Computed values

Within r2SCAN, Au$_5$Pd$_4$ [Immm, No. 71] is found to have an optical reflectivity R at 450 nm of 53 %, an optical reflectivity R at 550 nm of 58 %, an optical reflectivity R at 633 nm of 62 % and an optical reflectivity R at 650 nm of 63 %.

Within r2SCAN+U, ZnFe2V3O11 [P-1] is found to have an electron effective mass m$_n$* (density of states) of 17 mₑ, an effective density of states in the conduction band at 300 K of 1.8e+21 cm^-3, an energy difference from the first conduction band to the next with the same spin of 0.10 eV, an effective mass of holes of 21 mₑ, a valence-band density-of-states effective mass of 13 mₑ and a hole effective density of states (Nv) at 300 K of 1.2e+21 cm^-3.

Within r2SCAN+rVV10, TlGdS2 [P63/mmc] is found to have an energy offset ΔE to the next same-spin valence band of 0.68 eV.

WMgSrRaO$_6$ [F$\bar{4}$3m, No. 216] was studied in r2SCAN, where its average Ra Bader charge equals 1.62 e, its average Sr Bader charge equals 1.66 e, its average Mg Bader charge equals 1.77 e, its average W Bader charge equals 3.10 e and its average O Bader charge equals -1.36 e.

Within r2SCAN, Al$_3$PdSc [Pnma, No. 62] is found to have a plasma frequency ω$_p$ of 3.70 eV, a root-mean-square Fermi velocity of 4.53 ×10⁵ m/s, a λ × ρ$_0$ of 17.1 ×10⁻¹⁶ Ω m², a minimum plasma frequency of 2.25 eV, a maximum Drude plasma frequency of 5.18 eV and a ρ$_{0λ}$ along the best axis of 9.16 ×10⁻¹⁶ Ω m².

InPt$_4$Ca$_2$Ge$_3$ [P$\bar{4}$m2, No. 115] was studied in r2SCAN, where its G equals 18.4 GPa, its tensile modulus equals 52.3 GPa, its Poisson coefficient equals 0.42, its density equals 10.2 g/cm^3, its bulk modulus of elasticity equals 108 GPa and its A$_U$ equals 6.2.

Within r2SCAN, CuAgIn [Pnma] is found to have a Fermi-level DOS projected onto Cu 3d orbitals (per eV per Cu atom) of 0.058, a Fermi-level DOS projected onto Ag 4d orbitals (per eV per Ag atom) of 0.045, a Fermi-level DOS projected onto In 5s orbitals (per eV per In atom) of 0.097 and a Fermi-level DOS projected onto In 5p orbitals (per eV per In atom) of 0.33.

AuPd$_2$Mg [P4/mmm, No. 123] was studied in r2SCAN, where its density of states at the Fermi energy equals 0.43 per eV per atom.

Au4Zn2AlSn [R-3m] was studied in r2SCAN, where its plasma frequency ω$_p$ equals 8.01 eV, its root-mean-square Fermi velocity equals 11.9 ×10⁵ m/s, its λ × ρ$_0$ equals 9.49 ×10⁻¹⁶ Ω m², its minimum plasma frequency equals 7.87 eV, its maximum Drude plasma frequency equals 8.28 eV and its ρ$_{0λ}$ along the best axis equals 9.03 ×10⁻¹⁶ Ω m².

Within r2SCAN shifted to the HSE06 gap, Sr2MgNpS5 [Cmc21] is found to have a zero-frequency electronic refractive index of 2.28, a high-frequency relative permittivity of 5.18, a real part of the complex refractive index at 589 nm of 2.40, a Δn(λ → ∞) of 0.098, a birefringence (λ = 589 nm) of 0.121 and a direct absorption onset at α = 1 μm⁻¹ of 2.64 eV.

BaAl4As2O12 [I4/m] was studied in r2SCAN, where its modulus of the aluminum nuclear quadrupole coupling e²Qq/h equals 1.90 MHz, its highest pure quadrupole resonance frequency of aluminum equals 0.510 MHz, its principal component of the electric field gradient at the arsenic site equals 1.07 ×10²¹ V/m², its η$_Q$(As) equals 0.78, its modulus of the arsenic nuclear quadrupole coupling e²Qq/h equals 8.06 MHz and its highest pure quadrupole resonance frequency of arsenic equals 4.42 MHz.

TiTl$_2$NaI$_6$ [P1, No. 1] was studied in r2SCAN+U+rVV10, where its magnitude of the Ti spin magnetic moment with spin-orbit coupling equals 0.96 Bohr magnetons and its net spin magnetisation including spin-orbit coupling equals 1.00 μB per formula unit.